crystal	system	method	remark	result
Ti2GaN(10-10) (P63/mmc) with a PtSi(101) (Pnma) overlayer	-	r2SCAN+rVV10	-	separation work 2.07 J m⁻²; minimum atom–atom distance between film and substrate 2.55 angstrom; junction contact potential 1.08 eV
LaGaO3/KTaO3 heterojunction on a (001) LaGaO3 substrate	-	a dielectric-dependent hybrid + spin-orbit coupling	this method failed a lab check: barrier for electrons	conduction band offset ΔEc (positive if lower in LaGaO3) -2.087 eV
F-43m GaP(100) on F-43m ZnS(100), fit 2	-	r2SCAN+rVV10 with dielectric-dependent hybrid r2SCAN band edges	this method missed its lab check	conduction band offset ΔEc (positive if lower in ZnS) -0.70 eV
P3121 Te(10-10) on P21/c Pb2O3(10-1)	-	r2SCAN+rVV10 with HSE06 band edges	-	valence band offset ΔEv (positive if lower in Pb2O3) 1.81 eV; conduction band offset ΔEc (positive if lower in Pb2O3) 0.24 eV
6H-SiC(000-1) covered by IrGa	-	r2SCAN	-	interface energy E_int 0.97 J m⁻²
RuAl on CdS(10-10)	-	r2SCAN	-	interface energy E_int 0.85 J m⁻²
FePt(001) (P4/mmm)/HfSe2(0001) (P-3m1) interface	-	r2SCAN+rVV10 with HSE06 band edges	this method failed a lab check: a barrier's change between two metals on one substrate	ΦBn 0.15 eV; ΦBp 0.85 eV
SiGe(110) (F-43m) with a VFeSb(110) (F-43m) overlayer	-	r2SCAN+rVV10	-	separation work 3.41 J m⁻²; minimum atom–atom distance between film and substrate 2.21 angstrom; dipole-induced potential shift at the interface -0.19 eV
ZnGa2O4(100) (Fd-3m)/Si(100) (Fd-3m)	-	r2SCAN+rVV10 with HSE06 band edges	-	valence band offset ΔEv (positive if lower in Si) -3.35 eV; conduction band offset ΔEc (positive if lower in Si) -0.05 eV
β-Ga2O3(001) covered by Sm	-	r2SCAN with HSE06 band edges	this method failed its lab check; 4f levels left out	ΦBn -0.12 eV; ΦBp 4.31 eV
a-SiO2/mostly crystalline HfO2 interface with a 75/25 Y/Tl mixed-oxide layer	-	r2SCAN with HSE06's opening	a learned potential made the glass	computed band gap of the slab 4.479 eV
4H-SiC channel with a B0.7Sc0.3O0.91N0.39 dielectric	-	r2SCAN with hybrid band edges	a learned potential made the glass; this method failed a lab check: barrier for electrons	conduction band offset (B0.7Sc0.3O0.91N0.39 minus 4H-SiC) 1.68 eV
Si channel with a Hf0.6Y0.4O1.8 dielectric	-	r2SCAN	a learned potential made the glass; this method failed its lab check	insulator density 7.385 g/cm^3; insulator's high-frequency relative permittivity ε∞ 3.933
Si(110) covered by GdSi, with Se segregation	-	r2SCAN	-	interface energy E_int 0.48 J m⁻²
CuAlS2(110) (I-42d) with a GeTe(110) (Fm-3m) overlayer	-	r2SCAN+rVV10	-	separation work 0.43 J m⁻²; minimum atom–atom distance between film and substrate 2.49 angstrom; dipole-induced potential shift at the interface -0.58 eV
Fm-3m Co2FeAl(110) on Pnma SrTa2O6(100)	-	r2SCAN+rVV10	-	minimum atom–atom distance between film and substrate 1.99 angstrom; dipole-induced potential shift at the interface 1.62 eV
Al0.5Ga0.5As/AlAs0.75P0.25 on Al0.5Ga0.5As(001)	-	HSE06 + spin-orbit coupling	-	conduction band offset ΔEc (positive if lower in Al0.5Ga0.5As) -0.393 eV; valence band offset ΔEv (positive if lower in AlAs0.75P0.25) 0.368 eV; computed Eg(Al0.5Ga0.5As) 1.955 eV; computed Eg(AlAs0.75P0.25) 1.930 eV
Zr3GeO8(101) (I-42m) with a SnS2(0001) (P-3m1) overlayer	-	r2SCAN+rVV10	-	separation work 0.45 J m⁻²; minimum atom–atom distance between film and substrate 2.85 angstrom; dipole-induced potential shift at the interface -0.22 eV
1L-WS2 channel with a SiO1.71N0.19 dielectric	-	r2SCAN	a learned potential made the glass; this method failed its lab check	insulator density 2.292 g/cm^3; insulator's high-frequency relative permittivity ε∞ 2.270
WSi2 on Si(001), with segregated Al	-	r2SCAN with HSE06 band edges	this method failed its lab check	ΦBn 0.68 eV; ΦBp 0.44 eV
Rh(111) bonded to Ga2O3(010) (β-gallia type)	-	r2SCAN+rVV10	-	interfacial spacing d 1.87 angstrom
SiGe(001) covered by CuS2	-	r2SCAN with HSE06 band edges	this method failed its lab check	ΦBn 0.52 eV; ΦBp 0.51 eV
KDyS2(10-14) (R-3m) with a CaCd2As2(10-11) (P-3m1) overlayer	-	r2SCAN+rVV10	-	separation work 0.71 J m⁻²; minimum atom–atom distance between film and substrate 2.59 angstrom; dipole-induced potential shift at the interface 0.63 eV
Te_Si at the TiN(001)/Si(001) interface	2D concentration of 1.35×10¹⁴ atoms per cm²	r2SCAN	the reference site may not be converged; a lone dopant may differ; an idealized interface; this method failed its lab check	solute segregation energy ΔE_seg referenced to a bulk-like site in Si -2.94 eV